{"formula": "bismuth solute at the Σ7 CSL symmetric tilt boundary (321)[-111] in fcc aluminum", "case": "one solute atom per 1.19 nm²", "xc": "r2SCAN meta-GGA", "remark": "not checked against measurements", "free-surface segregation energy from a substitutional site in bulk Al (negative if bound) (solute left where the cleavage finds it) [eV]": -2.13}